bond cleavage in HCOOH* yielding HCOO* and H* on the (111) facet of Ir after preadsorption of 1.2 C5H4Et per nm² (1.61 nm² cell) was studied in r2SCAN+rVV10//rev-vdW-DF2 (remark: the same calculation in rev-vdW-DF2 missed its lab check on clean surfaces' barriers), where its activation energy from the adsorbed reactant equals 0.20 eV and its Ea of the reverse step, with the products adsorbed apart as the reference equals 1.00 eV.
Within r2SCAN+rVV10//rev-vdW-DF2, the surface reaction Mo((CH₃)₃CN)2Cl₂(a) → Mo((CH₃)₃CN)Cl₂(a) + (CH₃)₃CN(a) on Mo(110) with a preadsorbed B density of 24.0 nm⁻² (1.75 nm² cell) (remark: the same calculation in rev-vdW-DF2 missed its lab check on clean surfaces' barriers; an adsorbed state may be short-lived; the barrier may be far too high, as the path may not begin at the reactant's lowest pose; the search may have missed a lower arrangement of the layer) is found to have an activation energy from the adsorbed reactant of 2.41 eV.
dissociation of adsorbed AlH(CH₃O) into adsorbed AlH and CH₃O on the Al-terminated (110) surface of D0₂₃ ZrAl₃ was studied in rev-vdW-DF2 (remark: this method missed its lab check), where its activation energy from the adsorbed reactant equals 0.59 eV.
Within optB88-vdW//rev-vdW-DF2, H₂* → 2 H* on aluminum/nickel-terminated NiAl(110) precovered with 14.9 hydrogen atoms per square nanometre (0.94 nm² cell) (remark: the same calculation in rev-vdW-DF2 missed its lab check on clean surfaces' barriers; DFT didn't follow the whole path) is found to have an activation energy from the adsorbed reactant of 0.43 eV and an energy of the activated complex relative to the reactant in the gas phase of 0.33 eV.
the reaction iPr-amd* → CH3CH(CH3)NC(CH2)NCH(CH3)CH3* + H* on Co/Si-terminated CoSi2(110) (iPr-amd: N,N'-diisopropylacetamidinate) was studied in optB88-vdW//rev-vdW-DF2 (remark: the same calculation in rev-vdW-DF2 missed its lab check), where its activation energy from the adsorbed reactant equals 1.18 eV.
the elementary step Al(CH₃)₃Cl* + * → Al(CH₃)₃* + Cl* on Ru(0001) was studied in r2SCAN+rVV10//rev-vdW-DF2 (remark: the same calculation in rev-vdW-DF2 missed its lab check; a bond is so stretched that an adsorbate may be little more than its pieces; only an estimate, as no saddle converged), where its activation energy from the adsorbed reactant equals 0.24 eV.
the reaction Rh(acac)(cod)* → Rh(cyclo[CH2CH2CHCHCH2CHCHCH])(acac)* + H* on Rh(211) precovered with 4.5 Si per nm² (1.78 nm² cell, acac: acetylacetonate, cod: 1,5-cyclooctadiene) was studied in optB88-vdW//rev-vdW-DF2 (remark: the same calculation in rev-vdW-DF2 missed its lab check on clean surfaces' barriers), where its activation energy from the adsorbed reactant equals 1.09 eV and its energy of the activated complex relative to the reactant in the gas phase equals -2.11 eV.
the COH* → CO* + H* step on the (001) face of Al/Cu-terminated η2-CuAl, indexed with b < c < a was studied in RPBE//rev-vdW-DF2, where its activation energy from the adsorbed reactant equals 0.76 eV.
chlorine transfer from cyclo[C(CH₂CH₃)(SiCl₃)CHCHCHCH]* to the Ni/Si-terminated NiSi(010) surface (axes b < a < c), giving cyclo[C(CH₂CH₃)(SiCl₂)CHCHCHCH]* + Cl* was studied in rev-vdW-DF2 (remark: this method missed its lab check), where its activation energy from the adsorbed reactant equals 1.36 eV and its energy of the activated complex relative to the reactant in the gas phase equals -0.77 eV.